[HISS] Rb2NiCl5 (I4mm), (100) surface, 10.5 Å film: calculated energy gap = 1.98 eV
[vdW-DF3-opt2] ScRhGe (Pnma), Y substituting for Sc, 1 in 8: electronic density of states near the Fermi level (within about 0.4 eV) = 0.507 states/eV per atom
[HSE06] LaRhGe (I4₁md), (110) surface plane, 6.1 Å film: electronic density of states near the Fermi level (within about 0.2 eV) = 0.477 states/eV per atom
[evGW0@r2SCAN] NaSrLaF₆ (P3), O_F defect (next to 8 F, 1 La, 1 Na and 2 Sr), 16.7% O (remark: doubtful): calculated maximum bandgap in the neighbourhood of the Fermi energy = 5.673 eV
[HSE06] Ti2Nb (I4/mmm), (001) surface, 4.4 Å film: electron work function = 3.20 eV
[PBEsol] AuCu5Sn6 (R-3), (11-20) surface, 10.8 Å film: electron work function = 4.40 eV
[PBEsol] VFe₂Pt₂ (C2/m), (110) surface plane, 9.5 Å film (remark: doubtful): electronic density of states near the Fermi level (within about 0.2 eV) = 1.031 states/eV per atom, electron spin polarization in an energy window around E_F = -39.26 %, largest local spin magnetic moment μ_spin = 2.849 Bohr magnetons
[r2SCAN-L] Ti₃PdPt₂Ge₂Si (Amm2): average volume per atom = 15.5 Å³ per atom